[r²SCAN] tetragonal NaBaAgSnTe₄ (I4̄): hole effective mass (harmonic mean over directions) = 1.096 m₀, largest normal-mode wavenumber at the simulation cell's Brillouin-zone center = 186.5 1/cm
[PBEsol] tetragonal AgCuAl₂Se₄ (I4̄2m): hole effective mass (harmonic mean over directions) = 0.252 m₀, Hill-averaged shear modulus G_H = 22.17 GPa, E_VRH = 60.00 GPa, elastic tensor component C11 = 86.70 GPa, elastic tensor component C12 = 60.70 GPa
[PBEsol] monoclinic ordered ZnS₀.₇₅Te₀.₁₂₅Se₀.₁₂₅ (Pm): hole effective mass (harmonic mean over directions) = 0.391 m₀, Hill-averaged shear modulus G_H = 31.52 GPa, E_VRH = 82.51 GPa, Poisson's ratio (Voigt–Reuss–Hill average) = 0.309, longitudinal acoustic velocity (polycrystalline average) = 4.947 km s⁻¹
[PBEsol] ZnTl2Cl2 (I4/mmm) (remark: doubtful): hole effective mass (harmonic mean over directions) = 1.879 m₀
[TASK] CdPSeTe2 (C2/m): hole effective mass (harmonic mean over directions) = 0.640 m₀
[SCAN] triclinic ordered ZrS₂Br₁.₅Cl₀.₅ (P1): hole effective mass (harmonic mean over directions) = 1.868 m₀
[mBEEF] Be2TeS (P2/m) (remark: doubtful): hole effective mass (harmonic mean over directions) = 0.405 m₀
[rVV10] hexagonal ordered AlTe₀.₅Se₀.₅ (P6̄m2): hole effective mass (harmonic mean over directions) = 0.278 m₀, Hill-averaged shear modulus G_H = 16.18 GPa, E_VRH = 40.82 GPa, elastic tensor component C11 = 77.09 GPa, elastic tensor component C12 = 22.21 GPa
[EV93] In2Ga3AsP4 (Imm2): hole effective mass (harmonic mean over directions) = 0.224 m₀
[r²SCAN] orthorhombic BaMgS₂ (Cmcm): hole effective mass (harmonic mean over directions) = 0.774 m₀
[PBEsol+U] monoclinic MgZn₅S₂Te₄ (Cm) (remark: doubtful): hole effective mass (harmonic mean over directions) = 0.515 m₀
[HLE16] monoclinic ordered Cd₀.₅Zn₀.₅Se₀.₇₅Te₀.₂₅ (Pm): hole effective mass (harmonic mean over directions) = 0.447 m₀
[r2SCAN+D3(BJ)] hexagonal KBrI₂ (P6₃/mmc): hole effective mass (harmonic mean over directions) = 1.629 m₀
[r²SCAN] orthorhombic ordered In₀.₇₅Al₀.₂₅Sb₀.₇₅As₀.₂₅ (Pmm2) (remark: doubtful: the gap is so narrow that the bands may be inverted): hole effective mass (harmonic mean over directions) = 0.061 m₀
[r²SCAN] monoclinic ordered Sc₀.₂₅Ga₀.₂₅Al₀.₅N (Cm): hole effective mass (harmonic mean over directions) = 2.181 m₀
[r²SCAN] tetragonal YScIn₂N₄ (I4/mmm): hole effective mass (harmonic mean over directions) = 0.600 m₀